Simulation summary

LaPd4Al3 (R-3m) | PET-OMat-S (machine-learned potential) | elastic constant C44: 31.77 GPa | Poisson's ratio (Hill average): 0.336 | longitudinal speed of sound in a polycrystal: 4.511 km/s | transverse speed of sound in a polycrystal: 2.241 km/s | elastic Debye temperature: 285.7 K
HfN4Nb2Zr (No. 156) | MACE-MPA-0 (machine-learned potential) | elastic constant C44: 165.5 GPa | Poisson's ratio (Hill average): 0.266 | longitudinal speed of sound in a polycrystal: 7.645 km/s | transverse speed of sound in a polycrystal: 4.320 km/s | elastic Debye temperature: 637.3 K
SSc2Se (No. 166) | MACE-MPA-0 (machine-learned potential) | elastic constant C44: 58.51 GPa | Poisson's ratio (Hill average): 0.254 | longitudinal speed of sound in a polycrystal: 5.798 km/s | transverse speed of sound in a polycrystal: 3.331 km/s | elastic Debye temperature: 412.4 K
As2In5Sb3 (No. 160) | PET-OMAD-S (machine-learned potential) | elastic constant C44: 18.77 GPa | Poisson's ratio (Hill average): 0.299 | Vickers hardness (empirical estimate): 3.189 GPa | longitudinal speed of sound in a polycrystal: 3.609 km/s | transverse speed of sound in a polycrystal: 1.934 km/s | elastic Debye temperature: 202.5 K
AlPS4 (No. 82) | PET-OMAD-S (machine-learned potential) | elastic constant C44: 26.11 GPa | Poisson's ratio (Hill average): 0.234 | longitudinal speed of sound in a polycrystal: 4.389 km/s | transverse speed of sound in a polycrystal: 2.588 km/s | elastic Debye temperature: 304.6 K
WSnS4 (P-6m2) | HSE06+D3(BJ) | elastic constant C44: -87.20 GPa
HfPd2Ag (I4/mmm) | PET-OMat-S (machine-learned potential) | elastic constant C44: 89.13 GPa | Poisson's ratio (Hill average): 0.319 | longitudinal speed of sound in a polycrystal: 4.436 km/s | transverse speed of sound in a polycrystal: 2.288 km/s | elastic Debye temperature: 298.0 K
CuInSnTe4 (No. 82) | DFT (LDA) | elastic constant C44: 23.64 GPa | Poisson's ratio (Hill average): 0.266 | longitudinal speed of sound in a polycrystal: 3.003 km/s | transverse speed of sound in a polycrystal: 1.696 km/s | elastic Debye temperature: 177.9 K